DFT results

An O atom (bonded to 1 In and 2 Ga; 3.36 Å from the defect) at interstitial H (charge -1; as a hydroxyl; nearest metals Ga at 2.5 Å, Ga at 2.6 Å, Ga at 2.8 Å, Ga at 3.0 Å and Ga at 3.2 Å) in amorphous In-Ga-O with In:Ga = 1:5 was studied in DFT-r2SCAN (remark: such values missed their lab check; a learned potential made the glass; metals trap two of the electrons, and in HSE06 such forms are almost never as stable as charge +1; includes a lasting rearrangement of the glass), where its ¹⁷O quadrupolar coupling constant C_Q equals 5.83 MHz and its asymmetry η_Q of the quadrupole coupling tensor equals 0.36.
An O atom (bonded to 2 Ga and 1 Zn; 2.88 Å from the defect) at an O vacancy holding two H (charge 0; as two H on metals; the missing O was bonded to 1 In and 2 Ga; nearest metals In at 1.9 Å, Ga at 2.0 Å, Ga at 2.5 Å, Ga at 3.2 Å and Ga at 3.6 Å) in amorphous phase of In-Ga-Zn-O with 2:3:1 cation stoichiometry was studied in DFT-r2SCAN (remark: such values missed their lab check; a learned potential made the glass; includes a lasting rearrangement of the glass), where its ¹⁷O quadrupolar coupling constant C_Q equals 5.18 MHz and its asymmetry η_Q of the quadrupole coupling tensor equals 0.39.
Within LAK on r2SCAN geometries, an O atom (bonded to 2 Ga and 1 Zn; to 2 Ga and 2 Zn without the defect; 3.52 Å from the defect) at interstitial H (charge -1; as a hydroxyl; nearest metals Zn at 2.4 Å, Zn at 2.5 Å, In at 2.7 Å, In at 3.0 Å and Zn at 3.1 Å) in amorphous In-Ga-Zn oxide (In:Ga:Zn = 5:1:3) (remark: such values missed their lab check; a learned potential made the glass; it may ionize in a larger cell; metals trap two of the electrons, and in HSE06 such forms are almost never as stable as charge +1) is found to have a ¹⁷O quadrupolar coupling constant C_Q of 4.42 MHz.
Within DFT-r2SCAN, an O atom (bonded to 1 In and 3 Zn; 3.13 Å from the defect) at an O vacancy with one H 4.2 Å away (charge -1; as H on metal; the missing O was bonded to 2 In and 2 Zn; the metals nearest to the vacant site are In at 1.6 Å, Zn at 2.0 Å, Zn at 2.5 Å, In at 3.1 Å and Zn at 3.3 Å) in amorphous In-Zn-O with In:Zn = 1:2 (remark: such values missed their lab check; a learned potential made the glass; it may ionize in a larger cell; metals trap two of the electrons, and in HSE06 such forms are almost never as stable as charge +1) is found to have a ¹⁷O quadrupolar coupling constant C_Q of -2.52 MHz and an asymmetry η_Q of the quadrupole coupling tensor of 0.13.
Within LAK on r2SCAN geometries, an O atom (bonded to 2 Ga and 1 Zn; to 3 Ga without the defect; 1.75 Å from the defect) at an O vacancy (charge +2; the missing O was bonded to 2 Ga and 1 Zn; nearest metals Zn at 1.9 Å, Ga at 2.5 Å, Ga at 2.8 Å, Ga at 2.8 Å and Ga at 3.2 Å) in amorphous Ga-Zn-O with Ga:Zn = 2:1 (remark: such values missed their lab check; a learned potential made the glass) is found to have a ¹⁷O quadrupolar coupling constant C_Q of 5.20 MHz.
Within DFT-r2SCAN, an O atom (bonded to 3 In; 3.41 Å from the defect) at an O vacancy with one H 2.1 Å away (charge -1; as H on metal; the missing O was bonded to 3 In and 1 Zn; the metals nearest to the vacant site are In at 1.6 Å, In at 1.8 Å, Zn at 2.4 Å, In at 2.8 Å and In at 3.5 Å) in amorphous In-Ga-Zn oxide (In:Ga:Zn = 10:1:1) (remark: such values missed their lab check; a learned potential made the glass; it may ionize in a larger cell; metals trap two of the electrons, and in HSE06 such forms are almost never as stable as charge +1; the sign means little, as η is near 1) is found to have a ¹⁷O quadrupolar coupling constant C_Q of 5.88 MHz and an asymmetry η_Q of the quadrupole coupling tensor of 0.97.
Within DFT-r2SCAN, an O atom (bonded to 2 In and 1 Ga; 3.67 Å from the defect) at an O vacancy (charge +2; the missing O was bonded to 1 In and 2 Ga; nearest metals In at 2.3 Å, Ga at 2.3 Å, Ga at 2.4 Å, In at 2.9 Å and In at 3.4 Å) in amorphous In-Ga-Zn oxide (In:Ga:Zn = 3:2:1) (remark: such values missed their lab check; a learned potential made the glass; includes a lasting rearrangement of the glass; the sign means little, as η is near 1) is found to have a ¹⁷O quadrupolar coupling constant C_Q of 2.90 MHz and an asymmetry η_Q of the quadrupole coupling tensor of 0.91.
An O atom (bonded to 1 In and 2 Zn; 3.77 Å from the defect) at an O vacancy (charge +2; the missing O was bonded to 1 Ga and 2 Zn; nearest metals Zn at 2.0 Å, Ga at 2.4 Å, Zn at 2.7 Å, Zn at 2.8 Å and Ga at 3.3 Å) in amorphous phase of In-Ga-Zn-O with 2:1:3 cation stoichiometry was studied in HSE06 on r2SCAN geometries (remark: such values missed their lab check; a learned potential made the glass; includes a lasting rearrangement of the glass), where its ¹⁷O quadrupolar coupling constant C_Q equals 4.37 MHz.
Within DFT-r2SCAN, an O atom (bonded to 3 In; 2.87 Å from the defect) at an O vacancy (charge +2; the missing O was bonded to 3 In and 1 Ga; nearest metals In at 2.4 Å, In at 2.5 Å, Ga at 2.6 Å, In at 2.8 Å and Zn at 3.4 Å) in amorphous phase of In-Ga-Zn-O with 5:1:6 cation stoichiometry (remark: such values missed their lab check; a learned potential made the glass) is found to have a ¹⁷O quadrupolar coupling constant C_Q of -5.03 MHz and an asymmetry η_Q of the quadrupole coupling tensor of 0.88.
An O atom (bonded to 2 In, 1 Ga and 1 Zn; to 2 In and 1 Ga without the defect; 2.79 Å from the defect) at an O vacancy with one H 3.0 Å away (charge -1; as H on metal; the missing O was bonded to 1 In, 1 Ga and 1 Zn; the metals nearest to the vacant site are Zn at 1.6 Å, In at 2.0 Å, Ga at 2.5 Å, Zn at 3.1 Å and Zn at 3.5 Å) in amorphous InGaZnO4 (cooled at 270 K/ps) was studied in DFT-r2SCAN (remark: such values missed their lab check; a learned potential made the glass; it may ionize in a larger cell; metals trap two of the electrons, and in HSE06 such forms are almost never as stable as charge +1; includes a lasting rearrangement of the glass), where its ¹⁷O quadrupolar coupling constant C_Q equals 3.87 MHz and its asymmetry η_Q of the quadrupole coupling tensor equals 0.47.
Within LAK on r2SCAN geometries, an O atom (bonded to 3 Zn; 3.08 Å from the defect) at an O vacancy holding one H (charge +1; as H on metal; the missing O was bonded to 2 Ga and 1 Zn; nearest metals Ga at 1.8 Å, Zn at 2.0 Å, Ga at 2.8 Å, Ga at 3.5 Å and Ga at 3.6 Å) in amorphous Ga-Zn-O with Ga:Zn = 1:1 (remark: such values missed their lab check; a learned potential made the glass) is found to have a ¹⁷O quadrupolar coupling constant C_Q of 2.94 MHz.
An O atom (bonded to 2 Ga and 1 Zn; 2.81 Å from the defect) at an O vacancy with one H 3.1 Å away (charge -1; as H on metal; the missing O was bonded to 3 Ga; the metals nearest to the vacant site are Ga at 1.6 Å, Ga at 2.3 Å, Ga at 2.6 Å, Ga at 3.0 Å and Zn at 3.2 Å) in amorphous phase of In-Ga-Zn-O with 1:4:1 cation stoichiometry was studied in HSE06 on r2SCAN geometries (remark: such values missed their lab check; a learned potential made the glass; it may ionize in a larger cell; metals trap two of the electrons, and in HSE06 such forms are almost never as stable as charge +1; includes a lasting rearrangement of the glass), where its ¹⁷O quadrupolar coupling constant C_Q equals 5.81 MHz.
An O atom (bonded to 3 In and 1 Zn; 3.52 Å from the defect) at an O vacancy (charge +2; the missing O was bonded to 4 In; nearest metals In at 2.3 Å, In at 2.4 Å, In at 2.5 Å, In at 2.8 Å and Zn at 3.4 Å) in amorphous In-Zn-O with In:Zn = 2:1 was studied in DFT-r2SCAN (remark: such values missed their lab check; a learned potential made the glass; the sign means little, as η is near 1), where its ¹⁷O quadrupolar coupling constant C_Q equals -1.78 MHz and its asymmetry η_Q of the quadrupole coupling tensor equals 0.99.
Within LAK on r2SCAN geometries, an O atom (bonded to 3 In and 1 Zn; 3.02 Å from the defect) at an O vacancy (charge 0; the missing O was bonded to 3 In and 1 Zn; nearest metals In at 2.0 Å, In at 2.1 Å, Zn at 2.5 Å, In at 2.7 Å and Zn at 2.9 Å) in amorphous phase of In-Ga-Zn-O with 3:1:1 cation stoichiometry (remark: such values missed their lab check; a learned potential made the glass; it may ionize in a larger cell) is found to have a ¹⁷O quadrupolar coupling constant C_Q of 2.57 MHz.
An O atom (bonded to 2 Ga and 1 Zn; 1.77 Å from the defect) at interstitial H (charge -1; as a hydroxyl; nearest metals Zn at 2.4 Å, Ga at 2.6 Å, Zn at 2.6 Å, Ga at 2.6 Å and Zn at 3.0 Å) in amorphous Ga-Zn-O with Ga:Zn = 1:2 was studied in LAK on r2SCAN geometries (remark: such values missed their lab check; a learned potential made the glass; metals trap two of the electrons, and in HSE06 such forms are almost never as stable as charge +1), where its ¹⁷O quadrupolar coupling constant C_Q equals 4.01 MHz.
An O atom (bonded to 1 In and 2 Ga; 2.07 Å from the defect) at an O vacancy (charge +2; the missing O was bonded to 1 In and 3 Ga; nearest metals In at 2.0 Å, Ga at 2.3 Å, Ga at 2.3 Å, Ga at 2.6 Å and Ga at 3.4 Å) in amorphous phase of In-Ga-Zn-O with 1:2:1 cation stoichiometry was studied in HSE06 on r2SCAN geometries (remark: such values missed their lab check; a learned potential made the glass; includes a lasting rearrangement of the glass), where its ¹⁷O quadrupolar coupling constant C_Q equals 5.81 MHz.
An O atom (neighbours Ga at 1.82 Å (which has 4 O), Ga at 1.85 Å (3 O), Ga at 1.86 Å (5 O); 2.46 Å from the defect) at an O vacancy holding one H (charge -1; as H on metal; the missing O was bonded to 3 Ga; nearest metals Ga at 1.5 Å, Ga at 1.5 Å, Ga at 1.8 Å, Ga at 3.3 Å and Ga at 3.5 Å) in amorphous Ga-Zn oxide (Ga:Zn = 5:1) was studied in LAK on r2SCAN geometries (remark: such values missed their lab check; a learned potential made the glass; metals trap two of the electrons; the sign means little, as η is near 1), where its ¹⁷O quadrupolar coupling constant C_Q equals 4.30 MHz and its asymmetry η_Q of the quadrupole coupling tensor equals 0.97.
Within HSE06 on r2SCAN geometries, an O atom (bonded to 2 In and 2 Zn; 3.12 Å from the defect) at an O vacancy (charge +2; the missing O was bonded to 2 In and 2 Zn; nearest metals In at 2.2 Å, Zn at 2.2 Å, In at 2.4 Å, Zn at 2.5 Å and Zn at 3.2 Å) in amorphous In-Zn-O with In:Zn = 1:5 (remark: such values missed their lab check; a learned potential made the glass; the structure isn't a minimum in HSE06) is found to have a ¹⁷O quadrupolar coupling constant C_Q of 2.38 MHz.
Within HSE06 on r2SCAN geometries, an O atom (bonded to 1 In and 3 Zn; 2.69 Å from the defect) at interstitial H (charge -1; as H on metal; nearest metals Zn at 1.6 Å, Zn at 1.7 Å, Zn at 2.0 Å, Zn at 2.6 Å and Zn at 3.4 Å) in amorphous In-Zn-O with In:Zn = 1:3 (remark: such values missed their lab check; a learned potential made the glass; usually not the lowest form at this charge) is found to have a ¹⁷O quadrupolar coupling constant C_Q of -2.28 MHz.
Within LAK on r2SCAN geometries, an O atom (bonded to 2 In and 1 Ga; 3.35 Å from the defect) at two interstitial H from a split H2 (charge 0; as one H on metal and a hydroxyl; the metals nearest to either H are In at 1.8 Å, Ga at 2.6 Å, In at 2.7 Å, In at 2.7 Å and In at 2.8 Å) in amorphous In-Ga-O with In:Ga = 2:1 (remark: such values missed their lab check; a learned potential made the glass) is found to have a ¹⁷O quadrupolar coupling constant C_Q of 3.19 MHz.
An O atom (bonded to 4 In; 2.58 Å from the defect) at an O vacancy holding one H (charge +1; as H on metal; the missing O was bonded to 3 In and 1 Ga; nearest metals In at 2.0 Å, In at 2.1 Å, Ga at 2.1 Å, In at 2.7 Å and Ga at 3.7 Å) in amorphous In-Ga-O with In:Ga = 3:1 was studied in HSE06 on r2SCAN geometries (remark: such values missed their lab check; a learned potential made the glass), where its ¹⁷O quadrupolar coupling constant C_Q equals 2.29 MHz.
An O atom (bonded to 2 In and 1 Zn at 1.92 to 2.13 Å) in amorphous phase of In-Ga-Zn-O with 2:1:2 cation stoichiometry (quenched sample no. 6, free of defects) was studied in LAK on r2SCAN geometries (remark: such values missed their lab check; a learned potential made the glass), where its ¹⁷O quadrupolar coupling constant C_Q equals 2.56 MHz.
Within HSE06 on r2SCAN geometries, an O atom (bonded to 2 In, 1 Ga and 1 Zn; 2.79 Å from the defect) at interstitial H (charge -1; as H on metal; nearest metals Ga at 1.6 Å, In at 2.6 Å, Ga at 2.7 Å, Zn at 2.7 Å and Ga at 2.8 Å) in amorphous phase of In-Ga-Zn-O with 2:1:1 cation stoichiometry (remark: such values missed their lab check; a learned potential made the glass; usually not the lowest form at this charge) is found to have a ¹⁷O quadrupolar coupling constant C_Q of -2.12 MHz.
Within r2SCAN with semicore states, an O atom (bonded to 3 Ga at 1.87 to 2.05 Å) in amorphous Ga2O3 (defect-free, quenched sample 5) (remark: such values missed their lab check; a learned potential made the glass) is found to have a ¹⁷O quadrupolar coupling constant C_Q of -4.27 MHz.
Within DFT-r2SCAN, an O atom (bonded to 2 In and 2 Zn; 3.77 Å from the defect) at an O vacancy with one H 4.0 Å away (charge -1; as H on metal; the missing O was bonded to 2 Ga and 2 Zn; the metals nearest to the vacant site are Ga at 1.3 Å, Zn at 1.8 Å, Zn at 2.0 Å, Zn at 3.1 Å and Ga at 3.6 Å) in amorphous In-Ga-Zn oxide (In:Ga:Zn = 1:3:6) (remark: such values missed their lab check; a learned potential made the glass; metals trap two of the electrons, and in HSE06 such forms are almost never as stable as charge +1; includes a lasting rearrangement of the glass) is found to have a ¹⁷O quadrupolar coupling constant C_Q of 3.20 MHz and an asymmetry η_Q of the quadrupole coupling tensor of 0.14.
Within LAK on r2SCAN geometries, an O atom (bonded to 1 Ga and 3 Zn; 3.62 Å from the defect) at an O vacancy (charge +2; the missing O was bonded to 2 Ga and 1 Zn; nearest metals Ga at 2.1 Å, Zn at 2.6 Å, Zn at 3.0 Å, Ga at 3.3 Å and Zn at 3.4 Å) in amorphous Ga-Zn-O with Ga:Zn = 1:5 (remark: such values missed their lab check; a learned potential made the glass; the sign means little, as η is near 1) is found to have a ¹⁷O quadrupolar coupling constant C_Q of -2.80 MHz.
Within HSE06 on r2SCAN geometries, an O atom (bonded to 1 In, 1 Ga and 1 Zn; 2.98 Å from the defect) at an O vacancy with one H 2.1 Å away (charge -1; as H on metal; the missing O was bonded to 1 Ga and 3 Zn; the metals nearest to the vacant site are Ga at 1.5 Å, Zn at 1.7 Å, Zn at 1.8 Å, Zn at 2.0 Å and Zn at 3.3 Å) in amorphous phase of In-Ga-Zn-O with 1:1:2 cation stoichiometry (remark: such values missed their lab check; a learned potential made the glass; it may ionize in a larger cell; metals trap two of the electrons, and in HSE06 such forms are almost never as stable as charge +1) is found to have a ¹⁷O quadrupolar coupling constant C_Q of 4.66 MHz.
An O atom (bonded to 2 Ga and 2 Zn; to 2 Ga and 1 Zn without the defect; 3.77 Å from the defect) at interstitial H (charge -1; as a hydroxyl; nearest metals Zn at 2.3 Å, Zn at 2.4 Å, Ga at 2.6 Å, In at 2.6 Å and In at 3.0 Å) in amorphous phase of In-Ga-Zn-O with 1:3:2 cation stoichiometry was studied in HSE06 on r2SCAN geometries (remark: such values missed their lab check; a learned potential made the glass; metals trap two of the electrons, and in HSE06 such forms are almost never as stable as charge +1), where its ¹⁷O quadrupolar coupling constant C_Q equals -3.47 MHz.
An O atom (bonded to 3 Ga; 2.38 Å from the defect) at an O vacancy with one H 3.2 Å away (charge -1; as H on metal; the missing O was bonded to 1 In and 2 Ga; the metals nearest to the vacant site are In at 1.7 Å, Ga at 1.7 Å, Ga at 2.2 Å, Ga at 2.6 Å and Ga at 3.5 Å) in amorphous In-Ga oxide (In:Ga = 1:1) was studied in DFT-r2SCAN (remark: such values missed their lab check; a learned potential made the glass; metals trap two of the electrons, and in HSE06 such forms are almost never as stable as charge +1; includes a lasting rearrangement of the glass), where its ¹⁷O quadrupolar coupling constant C_Q equals 5.68 MHz and its asymmetry η_Q of the quadrupole coupling tensor equals 0.40.
An O atom (bonded to 3 In and 1 Zn; 3.99 Å from the defect) at interstitial H (charge -1; as H on metal; nearest metals In at 1.9 Å, In at 2.0 Å, In at 2.6 Å, In at 3.2 Å and In at 3.5 Å) in amorphous In-Zn-O with In:Zn = 1:1 was studied in HSE06 on r2SCAN geometries (remark: such values missed their lab check; a learned potential made the glass; usually not the lowest form at this charge), where its ¹⁷O quadrupolar coupling constant C_Q equals -2.47 MHz.
Within LAK on r2SCAN geometries, an O atom (bonded to 3 In; 2.57 Å from the defect) at interstitial H (charge -1; as H on metal; nearest metals In at 1.9 Å, In at 1.9 Å, In at 2.3 Å, In at 3.0 Å and Zn at 3.6 Å) in amorphous In-Zn-O with In:Zn = 5:1 (remark: such values missed their lab check; a learned potential made the glass; usually not the lowest form at this charge) is found to have a ¹⁷O quadrupolar coupling constant C_Q of 4.23 MHz.